Computed values

| Formula | Symmetry | Method | Mean electron effective mass [m_e] |
|---|---|---|---|
| KBa₂InBr₆ | R3 | HSE06 | 1.12 |